Relaxed structures from a DFT study of these cases:
- the reaction Fe(HCOO)* + HCOOH(g) → Fe(HCOO)2* + H* (on O) at a top Fe atom (originally bonded to 5 O) on bare α-Fe2O3(01-12)
- a top Fe atom (originally bonded to 5 O) carrying 1 HCOO (the surface has 1 H on its O atoms) on bare α-Fe2O3(01-12)
- a top Fe atom (originally bonded to 5 O) carrying 2 HCOO (the surface has 2 H on its O atoms) on bare α-Fe2O3(01-12)

They can include metastable forms and reference structures, such as a clean host or a free molecule. Learned potentials proposed many of the starting structures, and made any amorphous part.

A slab (C2Fe60H4O94), relaxed in r2SCAN+rVV10 with the first 50 atoms held:
160
Lattice="11.3597 0 0 0.7456 11.8824 0 0 0 30" pbc="T T F"
O 6.756 0.322 6.004
O 8.846 2.264 6
O 2.361 2.699 6.004
O 4.451 4.641 6
O 9.326 5.075 6.004
O 11.416 7.017 6
O 4.932 7.452 6.004
O 7.021 9.393 6
O 11.896 9.828 6.004
O 2.627 11.77 6
Fe 8.543 0.451 6.428
Fe 1.007 1.45 6.427
Fe 4.148 2.827 6.428
Fe 7.972 3.827 6.427
Fe 11.113 5.204 6.428
Fe 3.577 6.203 6.427
Fe 6.718 7.58 6.428
Fe 10.542 8.58 6.427
Fe 2.323 9.957 6.428
Fe 6.147 10.956 6.427
O 10.634 0.677 7.007
O 4.448 0.952 7.003
O 6.24 3.054 7.007
O 11.413 3.328 7.003
O 1.845 5.43 7.007
O 7.018 5.705 7.003
O 8.81 7.807 7.007
O 2.623 8.081 7.003
O 4.415 10.183 7.007
O 9.588 10.458 7.003
Fe 2.974 0.043 7.816
Fe 6.285 1.32 7.816
Fe 9.939 2.419 7.816
Fe 1.891 3.697 7.816
Fe 5.544 4.796 7.816
Fe 8.855 6.073 7.816
Fe 1.149 7.172 7.816
Fe 4.461 8.45 7.816
Fe 8.114 9.549 7.816
Fe 11.426 10.826 7.816
O 8.187 1.076 8.26
O 1.725 1.498 8.261
O 3.792 3.453 8.26
O 8.69 3.874 8.261
O 10.757 5.829 8.26
O 4.295 6.251 8.261
O 6.363 8.206 8.26
O 11.26 8.627 8.261
O 1.968 10.582 8.26
O 6.865 11.004 8.261
O 5.605 1.517 9.609
O 10.473 1.954 9.611
O 1.213 3.899 9.613
O 6.081 4.334 9.608
O 8.178 6.262 9.606
O 1.671 6.711 9.612
O 3.773 8.638 9.598
O 8.648 9.077 9.599
O 10.756 11.025 9.607
O 4.253 11.473 9.61
Fe 8.852 0.628 9.987
Fe 0.995 1.816 9.987
Fe 4.457 3.019 9.983
Fe 7.97 4.185 9.991
Fe 11.407 5.399 9.992
Fe 3.549 6.577 9.981
Fe 7.032 7.755 9.98
Fe 10.529 8.946 9.984
Fe 2.638 10.133 9.979
Fe 6.137 11.315 9.984
O 3.707 4.815 10.75
O 6.261 9.551 10.72
O 8.043 11.669 10.746
O 1.149 0.058 10.761
O 2.91 2.177 10.761
O 8.1 2.418 10.765
O 9.87 4.536 10.754
O 5.468 6.924 10.752
O 10.664 7.187 10.765
O 1.082 9.303 10.76
Fe 3.082 0.422 11.505
Fe 6.536 1.571 11.517
Fe 10.018 2.776 11.522
Fe 2.142 3.998 11.51
Fe 5.637 5.165 11.496
Fe 9.1 6.358 11.547
Fe 1.205 7.544 11.55
Fe 4.753 8.695 11.535
Fe 8.168 9.889 11.503
Fe 11.713 11.089 11.533
O 4.945 0.26 11.912
O 9.808 0.699 11.909
O 0.544 2.649 11.9
O 5.413 3.087 11.884
O 7.506 5.022 11.893
O 0.99 5.48 11.922
O 3.096 7.405 11.898
O 7.94 7.843 11.894
O 10.062 9.785 11.861
O 3.597 10.206 11.855
O 9.282 3.078 13.246
O 2.821 3.53 13.233
O 4.904 5.465 13.232
O 7.42 10.151 13.197
O 2.323 0.687 13.273
O 7.194 1.077 13.266
O 9.747 5.858 13.257
O 11.827 7.93 13.257
O 5.336 8.281 13.294
O 1.065 10.661 13.266
Fe 2.971 10.422 13.608
Fe 9.08 0.89 13.68
Fe 1.119 2.217 13.681
Fe 4.743 3.328 13.66
Fe 8.081 4.612 13.692
Fe 11.583 5.655 13.702
Fe 3.704 6.946 13.656
Fe 7.295 8.175 13.745
Fe 10.438 9.325 13.657
Fe 6.355 11.563 13.684
O 9.15 8.294 14.422
O 11.015 1.317 14.511
O 4.826 1.6 14.466
O 6.59 3.674 14.492
O 0.393 3.93 14.514
O 2.178 6.056 14.481
O 7.33 6.338 14.522
O 2.918 8.732 14.531
O 4.722 10.843 14.488
O 10.097 11.047 14.467
Fe 3.186 0.83 15.007
Fe 1.253 7.803 15.016
Fe 11.923 11.366 14.975
Fe 6.845 1.808 15.071
Fe 10.006 3.135 15.068
Fe 2.481 4.18 15.062
Fe 5.641 5.535 15.076
Fe 9.345 6.571 15.301
Fe 4.876 8.897 15.257
O 8.65 1.863 15.475
O 2.226 2.333 15.479
O 4.265 4.289 15.49
O 9.133 4.685 15.505
O 11.227 6.649 15.476
O 4.685 7.047 15.513
O 6.726 8.983 15.509
O 6.479 0.021 15.615
O 2.406 11.449 15.697
O 11.799 9.454 15.778
H 10.984 9.318 16.289
H 2.676 10.737 16.296
Fe 7.558 10.308 16.381
O 4.373 9.676 17.098
O 8.937 7.19 17.206
O 9.082 9.439 17.259
C 8.953 8.284 17.791
C 5.113 10.098 18.023
O 6.345 10.347 17.976
H 8.86 8.265 18.889
H 4.628 10.276 18.995

A slab (C2Fe60H4O94), relaxed in r2SCAN+rVV10 with the first 50 atoms held:
160
Lattice="11.3597 0 0 0.7456 11.8824 0 0 0 30" pbc="T T F"
O 6.756 0.322 6.004
O 8.846 2.264 6
O 2.361 2.699 6.004
O 4.451 4.641 6
O 9.326 5.075 6.004
O 11.416 7.017 6
O 4.932 7.452 6.004
O 7.021 9.393 6
O 11.896 9.828 6.004
O 2.627 11.77 6
Fe 8.543 0.451 6.428
Fe 1.007 1.45 6.427
Fe 4.148 2.827 6.428
Fe 7.972 3.827 6.427
Fe 11.113 5.204 6.428
Fe 3.577 6.203 6.427
Fe 6.718 7.58 6.428
Fe 10.542 8.58 6.427
Fe 2.323 9.957 6.428
Fe 6.147 10.956 6.427
O 10.634 0.677 7.007
O 4.448 0.952 7.003
O 6.24 3.054 7.007
O 11.413 3.328 7.003
O 1.845 5.43 7.007
O 7.018 5.705 7.003
O 8.81 7.807 7.007
O 2.623 8.081 7.003
O 4.415 10.183 7.007
O 9.588 10.458 7.003
Fe 2.974 0.043 7.816
Fe 6.285 1.32 7.816
Fe 9.939 2.419 7.816
Fe 1.891 3.697 7.816
Fe 5.544 4.796 7.816
Fe 8.855 6.073 7.816
Fe 1.149 7.172 7.816
Fe 4.461 8.45 7.816
Fe 8.114 9.549 7.816
Fe 11.426 10.826 7.816
O 8.187 1.076 8.26
O 1.725 1.498 8.261
O 3.792 3.453 8.26
O 8.69 3.874 8.261
O 10.757 5.829 8.26
O 4.295 6.251 8.261
O 6.363 8.206 8.26
O 11.26 8.627 8.261
O 1.968 10.582 8.26
O 6.865 11.004 8.261
O 5.61 1.513 9.607
O 10.47 1.959 9.609
O 1.21 3.893 9.605
O 6.079 4.334 9.606
O 8.179 6.27 9.609
O 1.673 6.712 9.606
O 3.774 8.647 9.604
O 8.652 9.084 9.613
O 10.74 11.014 9.605
O 4.258 11.466 9.609
Fe 8.851 0.623 9.983
Fe 0.999 1.792 9.99
Fe 4.46 3.005 9.979
Fe 7.961 4.18 9.986
Fe 11.419 5.396 9.982
Fe 3.549 6.58 9.98
Fe 7.024 7.771 9.985
Fe 10.536 8.961 9.987
Fe 2.63 10.148 9.989
Fe 6.146 11.311 9.99
O 2.906 2.165 10.747
O 3.705 4.812 10.741
O 5.471 6.929 10.748
O 6.27 9.549 10.728
O 1.135 0.045 10.758
O 8.091 2.423 10.77
O 9.869 4.544 10.753
O 10.668 7.193 10.753
O 1.077 9.307 10.765
O 8.05 11.669 10.764
Fe 3.089 0.4 11.511
Fe 6.535 1.57 11.545
Fe 10.026 2.783 11.496
Fe 2.144 3.972 11.485
Fe 5.627 5.17 11.488
Fe 9.111 6.359 11.509
Fe 1.198 7.554 11.538
Fe 4.734 8.721 11.529
Fe 8.212 9.895 11.522
Fe 11.694 11.072 11.574
O 4.959 0.258 11.905
O 9.795 0.71 11.873
O 0.536 2.641 11.893
O 5.397 3.087 11.882
O 7.502 5.024 11.887
O 0.998 5.465 11.888
O 3.093 7.4 11.881
O 7.973 7.834 11.909
O 3.584 10.219 11.894
O 10.08 9.8 11.952
O 2.36 0.733 13.235
O 2.8 3.528 13.22
O 4.886 5.477 13.213
O 9.769 5.841 13.239
O 11.816 7.87 13.245
O 7.422 10.125 13.211
O 7.144 1.103 13.326
O 9.256 3.042 13.259
O 5.389 8.27 13.257
O 1.008 10.723 13.285
Fe 9.054 0.936 13.6
Fe 4.676 3.319 13.633
Fe 3.63 6.908 13.642
Fe 1.11 2.177 13.674
Fe 8.08 4.598 13.66
Fe 11.679 5.659 13.673
Fe 7.378 8.198 13.736
Fe 2.87 10.475 13.668
Fe 6.384 11.581 13.674
Fe 10.502 9.371 13.826
O 6.573 3.739 14.443
O 10.963 1.344 14.518
O 4.828 1.565 14.518
O 0.387 3.93 14.486
O 2.164 6.023 14.476
O 7.354 6.358 14.547
O 9.16 8.296 14.502
O 2.935 8.691 14.464
O 4.797 10.794 14.483
O 9.987 11.188 14.584
Fe 10.059 3.11 15.045
Fe 5.622 5.561 15.043
Fe 1.196 7.887 15.029
Fe 4.86 8.893 15.007
Fe 3.121 0.772 15.058
Fe 2.466 4.155 15.077
Fe 9.429 6.481 15.084
Fe 6.652 2.017 15.186
Fe 12.045 11.362 15.204
O 4.263 4.29 15.448
O 8.548 1.747 15.519
O 2.201 2.332 15.474
O 9.142 4.638 15.503
O 11.219 6.62 15.498
O 4.702 7.077 15.511
O 11.721 9.456 15.478
O 2.512 11.412 15.492
O 7.3 11.597 15.635
O 6.663 9.063 15.691
H 7.026 10.664 15.855
Fe 9.107 11.832 16.25
H 6.926 8.452 16.386
O 6.28 2.273 17.119
O 11.169 11.636 17.089
O 9.554 10.197 17.461
C 10.739 10.546 17.621
O 7.751 0.819 18.016
C 6.892 1.726 18.078
H 11.42 9.95 18.236
H 6.629 2.092 19.082

A slab (C2Fe60H4O94), relaxed in r2SCAN+rVV10 with the first 50 atoms held:
160
Lattice="11.3597 0 0 0.7456 11.8824 0 0 0 30" pbc="T T F"
O 6.756 0.322 6.004
O 8.846 2.264 6
O 2.361 2.699 6.004
O 4.451 4.641 6
O 9.326 5.075 6.004
O 11.416 7.017 6
O 4.932 7.452 6.004
O 7.021 9.393 6
O 11.896 9.828 6.004
O 2.627 11.77 6
Fe 8.543 0.451 6.428
Fe 1.007 1.45 6.427
Fe 4.148 2.827 6.428
Fe 7.972 3.827 6.427
Fe 11.113 5.204 6.428
Fe 3.577 6.203 6.427
Fe 6.718 7.58 6.428
Fe 10.542 8.58 6.427
Fe 2.323 9.957 6.428
Fe 6.147 10.956 6.427
O 10.634 0.677 7.007
O 4.448 0.952 7.003
O 6.24 3.054 7.007
O 11.413 3.328 7.003
O 1.845 5.43 7.007
O 7.018 5.705 7.003
O 8.81 7.807 7.007
O 2.623 8.081 7.003
O 4.415 10.183 7.007
O 9.588 10.458 7.003
Fe 2.974 0.043 7.816
Fe 6.285 1.32 7.816
Fe 9.939 2.419 7.816
Fe 1.891 3.697 7.816
Fe 5.544 4.796 7.816
Fe 8.855 6.073 7.816
Fe 1.149 7.172 7.816
Fe 4.461 8.45 7.816
Fe 8.114 9.549 7.816
Fe 11.426 10.826 7.816
O 8.187 1.076 8.26
O 1.725 1.498 8.261
O 3.792 3.453 8.26
O 8.69 3.874 8.261
O 10.757 5.829 8.26
O 4.295 6.251 8.261
O 6.363 8.206 8.26
O 11.26 8.627 8.261
O 1.968 10.582 8.26
O 6.865 11.004 8.261
O 5.604 1.51 9.611
O 10.478 1.964 9.604
O 1.214 3.89 9.611
O 6.072 4.332 9.607
O 8.171 6.268 9.599
O 1.682 6.704 9.611
O 3.783 8.643 9.603
O 8.641 9.091 9.61
O 10.749 11.025 9.602
O 4.254 11.465 9.612
Fe 8.852 0.632 9.984
Fe 1 1.81 9.989
Fe 4.451 3.011 9.985
Fe 7.954 4.189 9.984
Fe 11.421 5.388 9.982
Fe 3.572 6.574 9.986
Fe 7.027 7.765 9.979
Fe 10.525 8.946 9.984
Fe 2.636 10.129 9.982
Fe 6.136 11.313 9.988
O 8.099 2.429 10.747
O 3.703 4.808 10.749
O 10.666 7.182 10.745
O 1.143 0.053 10.757
O 2.908 2.164 10.764
O 9.869 4.55 10.751
O 5.476 6.928 10.763
O 1.082 9.291 10.755
O 6.276 9.561 10.772
O 8.046 11.666 10.767
Fe 3.067 0.405 11.517
Fe 6.541 1.582 11.517
Fe 10.026 2.794 11.5
Fe 2.143 3.975 11.525
Fe 5.623 5.16 11.507
Fe 9.122 6.337 11.526
Fe 1.231 7.517 11.503
Fe 8.186 9.915 11.541
Fe 11.698 11.097 11.529
Fe 4.739 8.711 11.571
O 4.939 0.252 11.92
O 9.807 0.726 11.867
O 0.542 2.639 11.904
O 5.399 3.084 11.887
O 7.502 5.019 11.882
O 0.986 5.458 11.912
O 3.112 7.398 11.891
O 7.96 7.837 11.865
O 10.073 9.776 11.871
O 3.569 10.212 11.881
O 7.232 1.142 13.22
O 9.301 3.11 13.242
O 2.817 3.516 13.239
O 4.875 5.477 13.228
O 11.842 7.821 13.22
O 2.302 0.672 13.283
O 9.728 5.923 13.273
O 5.362 8.303 13.32
O 7.446 10.125 13.339
O 0.972 10.662 13.265
Fe 9.136 0.987 13.638
Fe 7.247 8.065 13.612
Fe 10.651 9.294 13.636
Fe 2.828 10.442 13.62
Fe 1.059 2.175 13.706
Fe 4.726 3.303 13.67
Fe 8.063 4.605 13.688
Fe 11.59 5.669 13.7
Fe 3.663 6.955 13.681
Fe 6.244 11.59 13.708
O 7.29 6.336 14.437
O 9.957 11.11 14.382
O 10.965 1.278 14.516
O 4.803 1.565 14.482
O 6.567 3.668 14.478
O 0.372 3.93 14.515
O 2.161 6.043 14.504
O 9.11 8.467 14.452
O 2.896 8.688 14.457
O 4.705 10.792 14.506
Fe 3.127 0.808 15.039
Fe 6.846 1.773 15.036
Fe 9.987 3.172 15.1
Fe 2.454 4.167 15.055
Fe 5.604 5.522 15.054
Fe 1.198 7.85 15.057
Fe 8.423 10.338 15.183
Fe 9.323 6.628 15.264
Fe 11.813 11.307 15.285
Fe 4.72 8.965 15.361
O 11.688 9.423 15.444
O 7.3 11.813 15.431
O 8.624 1.916 15.485
O 2.188 2.325 15.485
O 4.243 4.281 15.487
O 9.099 4.735 15.496
O 11.173 6.651 15.49
O 4.721 7.078 15.53
O 2.412 11.384 15.64
O 6.853 8.875 15.837
H 2.805 10.715 16.266
C 7.225 8.146 16.845
O 8.173 7.355 16.865
O 4.006 9.666 16.958
O 9.151 10.307 17.046
O 11.011 11.592 17.083
H 3.74 9.034 17.632
C 10.044 10.988 17.611
H 6.624 8.268 17.758
H 9.971 11.064 18.706

A slab (C2Fe60H4O94), relaxed in r2SCAN+rVV10 with the first 50 atoms held:
160
Lattice="11.3597 0 0 0.7456 11.8824 0 0 0 30" pbc="T T F"
O 6.756 0.322 6.004
O 8.846 2.264 6
O 2.361 2.699 6.004
O 4.451 4.641 6
O 9.326 5.075 6.004
O 11.416 7.017 6
O 4.932 7.452 6.004
O 7.021 9.393 6
O 11.896 9.828 6.004
O 2.627 11.77 6
Fe 8.543 0.451 6.428
Fe 1.007 1.45 6.427
Fe 4.148 2.827 6.428
Fe 7.972 3.827 6.427
Fe 11.113 5.204 6.428
Fe 3.577 6.203 6.427
Fe 6.718 7.58 6.428
Fe 10.542 8.58 6.427
Fe 2.323 9.957 6.428
Fe 6.147 10.956 6.427
O 10.634 0.677 7.007
O 4.448 0.952 7.003
O 6.24 3.054 7.007
O 11.413 3.328 7.003
O 1.845 5.43 7.007
O 7.018 5.705 7.003
O 8.81 7.807 7.007
O 2.623 8.081 7.003
O 4.415 10.183 7.007
O 9.588 10.458 7.003
Fe 2.974 0.043 7.816
Fe 6.285 1.32 7.816
Fe 9.939 2.419 7.816
Fe 1.891 3.697 7.816
Fe 5.544 4.796 7.816
Fe 8.855 6.073 7.816
Fe 1.149 7.172 7.816
Fe 4.461 8.45 7.816
Fe 8.114 9.549 7.816
Fe 11.426 10.826 7.816
O 8.187 1.076 8.26
O 1.725 1.498 8.261
O 3.792 3.453 8.26
O 8.69 3.874 8.261
O 10.757 5.829 8.26
O 4.295 6.251 8.261
O 6.363 8.206 8.26
O 11.26 8.627 8.261
O 1.968 10.582 8.26
O 6.865 11.004 8.261
O 5.596 1.516 9.606
O 10.476 1.949 9.609
O 1.215 3.891 9.611
O 6.078 4.339 9.604
O 8.179 6.269 9.602
O 1.682 6.712 9.612
O 3.775 8.649 9.606
O 8.653 9.084 9.599
O 10.756 11.019 9.607
O 4.24 11.463 9.62
Fe 8.855 0.621 9.982
Fe 0.999 1.802 9.992
Fe 4.447 3.018 9.986
Fe 7.962 4.189 9.986
Fe 11.415 5.39 9.985
Fe 3.564 6.576 9.984
Fe 7.033 7.763 9.983
Fe 10.534 8.948 9.985
Fe 2.625 10.14 9.986
Fe 6.131 11.318 9.982
O 8.099 2.423 10.744
O 9.873 4.538 10.742
O 3.705 4.814 10.75
O 6.264 9.561 10.731
O 8.04 11.672 10.737
O 1.133 0.046 10.782
O 2.907 2.16 10.768
O 5.471 6.934 10.751
O 10.675 7.185 10.755
O 1.083 9.3 10.777
Fe 3.069 0.396 11.529
Fe 6.528 1.585 11.494
Fe 10.018 2.779 11.5
Fe 2.146 3.977 11.513
Fe 5.635 5.176 11.499
Fe 9.114 6.354 11.529
Fe 1.23 7.525 11.524
Fe 4.736 8.723 11.529
Fe 8.183 9.905 11.504
Fe 11.7 11.082 11.574
O 4.935 0.258 11.912
O 9.789 0.693 11.899
O 0.541 2.635 11.897
O 5.407 3.102 11.873
O 7.507 5.027 11.878
O 0.999 5.464 11.907
O 3.116 7.406 11.906
O 7.966 7.851 11.878
O 10.075 9.78 11.874
O 3.56 10.205 11.917
O 7.193 1.128 13.217
O 9.28 3.082 13.218
O 2.82 3.522 13.235
O 4.905 5.496 13.234
O 9.758 5.859 13.241
O 0.504 7.858 13.245
O 7.474 10.186 13.21
O 2.285 0.656 13.287
O 5.41 8.318 13.26
O 0.91 10.63 13.374
Fe 9.052 0.911 13.649
Fe 4.738 3.355 13.65
Fe 10.577 9.309 13.647
Fe 1.093 2.186 13.683
Fe 8.079 4.609 13.675
Fe 11.591 5.637 13.679
Fe 3.7 6.969 13.684
Fe 7.395 8.151 13.729
Fe 2.824 10.415 13.67
Fe 6.326 11.57 13.681
O 4.788 1.623 14.435
O 9.209 8.327 14.413
O 10.959 1.297 14.478
O 6.576 3.696 14.476
O 0.393 3.91 14.497
O 2.203 6.033 14.488
O 7.348 6.348 14.48
O 2.93 8.712 14.531
O 4.704 10.826 14.544
O 9.89 11.033 14.561
Fe 3.177 0.822 15.005
Fe 6.813 1.823 15.041
Fe 10.005 3.118 15.045
Fe 1.274 7.755 15.022
Fe 2.482 4.159 15.065
Fe 5.649 5.567 15.077
Fe 5.099 8.948 15.069
Fe 9.374 6.534 15.299
Fe 11.741 11.433 15.269
O 8.622 1.884 15.436
O 6.453 0.028 15.453
O 2.209 2.317 15.483
O 4.263 4.325 15.49
O 9.13 4.661 15.468
O 11.242 6.599 15.479
O 4.778 7.14 15.509
O 6.88 9.155 15.538
O 2.367 11.4 15.628
O 11.722 9.369 15.689
Fe 8.326 10.43 15.688
H 10.974 9.15 16.284
H 2.561 10.75 16.313
O 9.296 9.093 17.03
O 8.64 6.959 17.108
O 11.174 11.851 17.095
O 8.941 11.606 17.331
C 8.615 8.146 17.507
C 9.313 0.122 17.685
H 7.945 8.364 18.354
H 9.368 0.676 18.637

A slab (C2Fe60H4O94), relaxed in r2SCAN+rVV10 with the first 50 atoms held:
160
Lattice="11.3597 0 0 0.7456 11.8824 0 0 0 30" pbc="T T F"
O 6.756 0.322 6.004
O 8.846 2.264 6
O 2.361 2.699 6.004
O 4.451 4.641 6
O 9.326 5.075 6.004
O 11.416 7.017 6
O 4.932 7.452 6.004
O 7.021 9.393 6
O 11.896 9.828 6.004
O 2.627 11.77 6
Fe 8.543 0.451 6.428
Fe 1.007 1.45 6.427
Fe 4.148 2.827 6.428
Fe 7.972 3.827 6.427
Fe 11.113 5.204 6.428
Fe 3.577 6.203 6.427
Fe 6.718 7.58 6.428
Fe 10.542 8.58 6.427
Fe 2.323 9.957 6.428
Fe 6.147 10.956 6.427
O 10.634 0.677 7.007
O 4.448 0.952 7.003
O 6.24 3.054 7.007
O 11.413 3.328 7.003
O 1.845 5.43 7.007
O 7.018 5.705 7.003
O 8.81 7.807 7.007
O 2.623 8.081 7.003
O 4.415 10.183 7.007
O 9.588 10.458 7.003
Fe 2.974 0.043 7.816
Fe 6.285 1.32 7.816
Fe 9.939 2.419 7.816
Fe 1.891 3.697 7.816
Fe 5.544 4.796 7.816
Fe 8.855 6.073 7.816
Fe 1.149 7.172 7.816
Fe 4.461 8.45 7.816
Fe 8.114 9.549 7.816
Fe 11.426 10.826 7.816
O 8.187 1.076 8.26
O 1.725 1.498 8.261
O 3.792 3.453 8.26
O 8.69 3.874 8.261
O 10.757 5.829 8.26
O 4.295 6.251 8.261
O 6.363 8.206 8.26
O 11.26 8.627 8.261
O 1.968 10.582 8.26
O 6.865 11.004 8.261
O 5.604 1.51 9.612
O 10.478 1.964 9.604
O 1.214 3.89 9.611
O 6.072 4.332 9.607
O 8.171 6.268 9.6
O 1.682 6.704 9.611
O 3.783 8.643 9.604
O 8.641 9.091 9.61
O 10.749 11.025 9.603
O 4.254 11.465 9.613
Fe 8.852 0.633 9.984
Fe 0.999 1.81 9.988
Fe 4.451 3.011 9.985
Fe 7.954 4.189 9.984
Fe 11.422 5.388 9.982
Fe 3.572 6.573 9.986
Fe 7.028 7.765 9.979
Fe 10.525 8.947 9.984
Fe 2.636 10.129 9.982
Fe 6.136 11.314 9.988
O 8.099 2.428 10.747
O 3.703 4.808 10.749
O 10.666 7.182 10.745
O 1.143 0.054 10.758
O 2.908 2.163 10.765
O 9.869 4.55 10.751
O 5.476 6.927 10.762
O 1.082 9.292 10.755
O 6.276 9.562 10.772
O 8.047 11.667 10.768
Fe 3.067 0.405 11.518
Fe 6.541 1.582 11.517
Fe 10.026 2.794 11.501
Fe 2.143 3.975 11.526
Fe 5.623 5.159 11.508
Fe 9.122 6.337 11.525
Fe 1.23 7.518 11.502
Fe 8.185 9.915 11.541
Fe 11.698 11.097 11.529
Fe 4.739 8.711 11.568
O 4.939 0.252 11.921
O 9.807 0.726 11.867
O 0.542 2.639 11.904
O 5.399 3.084 11.887
O 7.502 5.019 11.883
O 0.986 5.458 11.912
O 3.111 7.398 11.891
O 7.96 7.836 11.865
O 10.073 9.776 11.871
O 3.569 10.212 11.882
O 7.233 1.142 13.221
O 9.301 3.11 13.242
O 2.817 3.516 13.239
O 4.875 5.477 13.229
O 11.842 7.821 13.219
O 2.302 0.672 13.284
O 9.728 5.923 13.274
O 5.361 8.3 13.317
O 7.445 10.124 13.34
O 0.972 10.662 13.266
Fe 9.136 0.987 13.639
Fe 7.245 8.064 13.61
Fe 10.65 9.294 13.636
Fe 2.828 10.442 13.621
Fe 1.059 2.175 13.706
Fe 4.727 3.303 13.67
Fe 8.063 4.605 13.688
Fe 11.591 5.669 13.7
Fe 3.664 6.957 13.678
Fe 6.243 11.589 13.709
O 7.29 6.336 14.437
O 9.957 11.109 14.382
O 10.965 1.279 14.516
O 4.803 1.565 14.483
O 6.567 3.668 14.478
O 0.373 3.93 14.515
O 2.162 6.044 14.504
O 9.109 8.468 14.452
O 2.897 8.688 14.458
O 4.705 10.791 14.508
Fe 3.127 0.809 15.04
Fe 6.847 1.773 15.036
Fe 9.989 3.172 15.101
Fe 2.454 4.168 15.055
Fe 5.604 5.523 15.054
Fe 1.198 7.849 15.057
Fe 8.423 10.337 15.184
Fe 9.323 6.627 15.262
Fe 11.813 11.307 15.286
Fe 4.718 8.965 15.367
O 11.688 9.423 15.445
O 7.3 11.813 15.431
O 8.624 1.916 15.484
O 2.188 2.325 15.485
O 4.244 4.281 15.487
O 9.098 4.735 15.497
O 11.173 6.651 15.49
O 4.723 7.079 15.532
O 2.412 11.385 15.641
O 6.852 8.876 15.84
H 2.804 10.717 16.267
C 7.223 8.144 16.846
O 8.172 7.355 16.865
O 4.002 9.668 16.962
O 9.151 10.307 17.047
O 11.011 11.592 17.083
H 3.734 9.037 17.637
C 10.045 10.988 17.611
H 6.62 8.263 17.757
H 9.973 11.063 18.707

A slab (C2Fe60H4O94), relaxed in r2SCAN+rVV10 with the first 50 atoms held:
160
Lattice="11.3597 0 0 0.7456 11.8824 0 0 0 30" pbc="T T F"
O 6.756 0.322 6.004
O 8.846 2.264 6
O 2.361 2.699 6.004
O 4.451 4.641 6
O 9.326 5.075 6.004
O 11.416 7.017 6
O 4.932 7.452 6.004
O 7.021 9.393 6
O 11.896 9.828 6.004
O 2.627 11.77 6
Fe 8.543 0.451 6.428
Fe 1.007 1.45 6.427
Fe 4.148 2.827 6.428
Fe 7.972 3.827 6.427
Fe 11.113 5.204 6.428
Fe 3.577 6.203 6.427
Fe 6.718 7.58 6.428
Fe 10.542 8.58 6.427
Fe 2.323 9.957 6.428
Fe 6.147 10.956 6.427
O 10.634 0.677 7.007
O 4.448 0.952 7.003
O 6.24 3.054 7.007
O 11.413 3.328 7.003
O 1.845 5.43 7.007
O 7.018 5.705 7.003
O 8.81 7.807 7.007
O 2.623 8.081 7.003
O 4.415 10.183 7.007
O 9.588 10.458 7.003
Fe 2.974 0.043 7.816
Fe 6.285 1.32 7.816
Fe 9.939 2.419 7.816
Fe 1.891 3.697 7.816
Fe 5.544 4.796 7.816
Fe 8.855 6.073 7.816
Fe 1.149 7.172 7.816
Fe 4.461 8.45 7.816
Fe 8.114 9.549 7.816
Fe 11.426 10.826 7.816
O 8.187 1.076 8.26
O 1.725 1.498 8.261
O 3.792 3.453 8.26
O 8.69 3.874 8.261
O 10.757 5.829 8.26
O 4.295 6.251 8.261
O 6.363 8.206 8.26
O 11.26 8.627 8.261
O 1.968 10.582 8.26
O 6.865 11.004 8.261
O 5.617 1.51 9.616
O 10.461 1.954 9.614
O 1.206 3.891 9.607
O 6.081 4.325 9.608
O 8.179 6.271 9.604
O 1.683 6.704 9.606
O 3.782 8.646 9.599
O 8.645 9.095 9.61
O 10.745 11.03 9.607
O 4.255 11.465 9.603
Fe 8.841 0.634 9.989
Fe 0.987 1.823 9.98
Fe 4.461 3.007 9.982
Fe 7.964 4.194 9.989
Fe 11.409 5.385 9.987
Fe 3.572 6.563 9.985
Fe 7.032 7.77 9.983
Fe 10.521 8.946 9.984
Fe 2.629 10.131 9.982
Fe 6.139 11.317 9.984
O 1.133 0.062 10.744
O 2.906 2.17 10.745
O 3.711 4.799 10.746
O 5.481 6.915 10.736
O 10.667 7.186 10.748
O 1.076 9.296 10.748
O 8.095 2.427 10.773
O 9.866 4.539 10.757
O 6.282 9.568 10.77
O 8.045 11.671 10.795
Fe 3.039 0.411 11.497
Fe 10.013 2.777 11.528
Fe 2.144 3.976 11.511
Fe 5.628 5.158 11.509
Fe 9.119 6.358 11.532
Fe 1.242 7.519 11.492
Fe 4.722 8.714 11.521
Fe 11.686 11.113 11.507
Fe 6.558 1.583 11.551
Fe 8.182 9.908 11.574
O 4.926 0.253 11.882
O 9.779 0.71 11.919
O 0.534 2.64 11.895
O 5.408 3.073 11.902
O 7.508 5.037 11.889
O 0.993 5.461 11.897
O 3.114 7.395 11.876
O 7.955 7.853 11.885
O 10.076 9.781 11.886
O 3.568 10.222 11.869
O 2.328 0.724 13.235
O 9.272 3.094 13.25
O 2.815 3.52 13.225
O 4.893 5.47 13.223
O 0.519 7.825 13.221
O 5.343 8.257 13.234
O 1.01 10.651 13.229
O 9.753 5.905 13.268
O 7.147 1.086 13.353
O 7.471 10.175 13.37
Fe 7.166 8.051 13.634
Fe 10.704 9.284 13.624
Fe 6.236 11.651 13.624
Fe 9.074 0.917 13.713
Fe 1.069 2.18 13.691
Fe 4.691 3.281 13.668
Fe 8.111 4.646 13.678
Fe 11.624 5.676 13.692
Fe 3.701 6.97 13.676
Fe 2.934 10.429 13.663
O 9.16 8.392 14.42
O 10.958 1.27 14.508
O 4.832 1.515 14.5
O 6.588 3.739 14.467
O 0.374 3.927 14.487
O 2.193 6.04 14.481
O 7.332 6.343 14.51
O 2.938 8.692 14.479
O 4.763 10.804 14.468
O 9.95 11.063 14.502
Fe 3.066 0.78 15.055
Fe 6.817 1.995 15.137
Fe 10.01 3.147 15.079
Fe 2.458 4.179 15.056
Fe 5.613 5.518 15.059
Fe 1.251 7.865 15.075
Fe 12.019 11.273 15.065
Fe 8.491 10.043 15.202
Fe 9.388 6.586 15.291
O 8.633 1.902 15.485
O 2.18 2.343 15.473
O 4.262 4.246 15.456
O 9.141 4.711 15.505
O 11.246 6.637 15.469
O 4.726 7.058 15.498
Fe 4.76 8.976 15.46
O 11.726 9.444 15.466
O 2.442 11.414 15.51
O 6.784 8.909 15.578
O 7.391 11.651 15.789
H 7.013 8.209 16.207
C 6.263 0.241 16.925
H 3.507 10.256 16.978
O 6.128 1.465 17.06
O 8.861 7.396 17.068
O 4.244 9.636 17.083
O 9.064 9.639 17.088
C 9.179 8.496 17.598
H 6.803 11.424 17.742
H 9.573 8.458 18.624
